Cr3Si-type Nb3Pt, Rh replacing Pt, substituted fraction x = 1/8 by LDA (remark: doubtful: it includes the strain energy of another functional's geometry) => substitution energy 0.57 eV
antiperovskite Rb3AuO (space group Pm-3m), Se substituting for O, 1 in 7 by r2SCAN => substitution energy 0.29 eV
LaIrAl6 (space group P4/mmm, No. 123), Zr replacing La, substituted fraction x = 1/4 by PBEsol+SOC => substitution energy 1.59 eV
ScHfTi2Sb2 (space group I4mm, No. 107), Ta replacing Ti, substituted fraction x = 1/10 by r²SCAN+D3(BJ) => substitution energy 0.46 eV